tetragonal Hf0.5Zr0.5O2:Ti (P42/nmc, Ti at 12.5% of cations), epitaxially strained to the (001) plane of the polar phase at +2% biaxial strain, in its own lowest-energy orientation, single Hf14Zr14Ti4O64 SQS by r2SCAN+rVV10 (remark: the tetragonal cell is distorted, and is tetragonal only on average) => CN_eff(O) 3.0, mean bond distance of O to its bonded neighbours 2.093 Å
HfF4(100) facet, reaction Hf(CH3)3* + F* → Hf vacancy + HfF(CH3)3(g) at a top Hf atom (originally bonded to 6 F), 1.52 nm² surface cell by rev-vdW-DF2//r2SCAN+rVV10 (remark: not checked against measurements) => energy change on desorption of the etch product 1.82 eV
Al in Fm-3m, H_i-O_i defect pair, 2.64 Å pair in a 108-site cell, first shells of 4 Al for H and 4 Al for O, 1 host atom common to both by RPBE on rescaled r2SCAN geometries (remark: not checked against measurements; takes r2SCAN's k-mesh correction, which is too large for this functional) => pair binding energy (positive when binding is favorable) 0.060 eV
monoclinic HfO2 in P21/c, N(i)–Si(Hf) pair, charge -1, on the O site with 4 Hf at 2.14 to 2.25 Å, atom: N with 1 O at 1.45 Å, 1 Si at 1.76 Å and 2 Hf at 2.22 to 2.57 Å, part of the defect by PBEsol ΔSCF on r2SCAN geometries (remark: such values missed their lab check) => N 1s core-level shift with respect to N_O in the -1 charge state 2.53 eV
gaseous InEtCl, name: chloro(ethyl)indium by ωB97X-D3(BJ) => distance between the central In atom and a coordinating C atom 2.227 Å, d(In–Cl) 2.377 Å, C–In–Cl angle 111 degrees
gaseous Cu(hfac)(NH3), hfac: hexafluoroacetylacetonato by PBE0-D3(BJ) => dipole moment 7.19 D, energy of the highest-lying occupied molecular orbital -6.10 eV, computed HOMO–LUMO gap 4.14 eV, zero-point energy (ZPE) 277.9 kJ mol⁻¹, molar entropy under standard conditions of pressure, 298 K 539 J/(mol K), harmonic IR peak position of the most intense band 1185 cm-1
bare Ru(0001), ordered monolayer of the amine C4H11N (R-NH2 → RNH2*, R = butyl), 4.54 molecules per nm², 2 per cell by rev-vdW-DF2 (remark: not checked against measurements) => ΔE_rxn per molecule (vs uncoated surface + gas, negative if favourable) -1.30 eV, area-normalised energy of reaction between the uncoated substrate and the vapour (negative when exothermic) -5.9 eV/nm², work function of the surface without the monolayer 5.33 eV
bare amorphous InGaZnO4, surface Zn atom (bonded to 3 O, and to F of the adsorbate; 1.7 Å below the adsorbate-free surface's top heavy atom) beside reacted CF2 (split into CF (on Ga and O) and F (on Ga and Zn)), coverage 0.86 per nm² by r2SCAN on r2SCAN+rVV10 geometries (remark: one small patch, and a learned potential made the glass; other products may be lower) => Zn Bader charge (ground state) 1.34 e, atoms-in-molecules (AIM) charge on Zn with the core vacancy present and its charge counted 1.94 e
low quartz (SiO2), Va(O)–Al(Si) pair, spin-1/2 center with charge 0 and roughly C1 symmetry by DFT-HSE06 (remark: this charge is never the stable one) => total spin population on the Al atoms 0.16 electrons, total spin population on the O atoms 0.27 electrons, total spin population on the Si atoms 0.57 electrons
the reaction CH2C(O)CHC(CH)O* → CH2C(O)CHC(C)O* + H* on Rh(211) by harmonic transition-state theory on RPBE//rev-vdW-DF2 => log10 of the rate constant of the forward reaction in s⁻¹ at 200 °C 8.6, log10 of the rate constant of the forward reaction in s⁻¹ at 300 °C 9.4, log10 of the rate constant of the forward reaction in s⁻¹ at 400 °C 10.0, log10(k_rev/s⁻¹) at 300 °C, per site at unit coverages 5.2
gas-phase dissociative ionization e⁻ + CuCp(OH) → Cu(OH) + Cp⁺ + 2 e⁻ by ωB97M-V//ωB97X-D3(BJ) (remark: not checked against measurements; the double hybrid and the other functionals disagree) => thermodynamic threshold energy at 0 K 10.38 eV
alpha-Al2O3, N(O)–N(O) pair, charge +2, spin 1, about C1 symmetry, nucleus: Al with 5 O at 1.79 to 1.98 Å and 1 N at 2.25 Å, 2.25 Å from the atom with the most spin by DFT-HSE06 => ²⁷Al nuclear quadrupole coupling constant (NQCC) 4.40 MHz, asymmetry parameter of the electric-field-gradient (EFG) tensor 0.29, spin-up minus spin-down electron count in the atom's Voronoi cell 0.027 electrons, net s-electron spin within the atom's projector augmented-wave sphere 0.002 electrons, local p-channel spin population (PAW-sphere projection) 0.007 electrons, Nd↑ − Nd↓ in the atom's PAW sphere 0.006 electrons
aqueous cleavage of the Si-O bond of SiF2-O in the ring SiF2O(SiH2O)4 (a cluster model of SiO2) by F⁻, 3 additional explicit water molecules, 1 M etchant, associative mechanism by PBE0-D3(BJ)/SMD//B3LYP-D4 (remark: this method missed its lab check; in ωB97M-V/SMD it lies below a neighboring minimum, so is no barrier from that side) => Gibbs free energy change at 25 °C from the separated reactants to transition state 1 (Si-F bond-forming step) 32.8 kJ mol⁻¹, G_rel of the 4th TS (Si–O bond-breaking step, 25 °C, separated reactants as reference) 27.3 kJ mol⁻¹
Nb, vacancy-mediated gallium diffusion on the niobium sublattice, path: the lowest for long-range travel by DFT-PBEsol (remark: this method makes the host too soft in shear; an unconfirmed saddle; this method missed its lab check) => energy barrier to migration with the cell volume changed hydrostatically by -1.5% 0.628 eV, energy barrier to migration with the cell volume changed hydrostatically by +1.5% 0.565 eV, migration energy at -2% biaxial strain in the (110) plane for the most favorable orientation 0.583 eV, migration energy at +2% biaxial strain in the (110) plane for the most favorable orientation 0.575 eV, activation energy for migration in the most favorable orientation, uniaxially stressed along [100] to -1% strain 0.612 eV, activation energy for migration in the most favorable orientation, uniaxially stressed along [100] to +1% strain 0.612 eV
B2 NiAl in Pm-3m, Li(Ni) by RPBE (remark: not checked against measurements) => elastic dipole P, with Pij = P δij (positive for expansion of the host) 2.5 eV
AlSb, Ni(Al) by DFT-HSE06 => Ni–Sb nearest-neighbour bond length for charge 0 2.56 Å, magnitude of the Ni displacement from its lattice site for defect charge 0 0.13 Å, Ni–Sb nearest-neighbour bond length for charge -1 2.56 Å, magnitude of the Ni displacement from its lattice site for defect charge -1 0.11 Å, Ni–Sb nearest-neighbour bond length for charge -2 2.52 Å, magnitude of the Ni displacement from its lattice site for defect charge -2 0.04 Å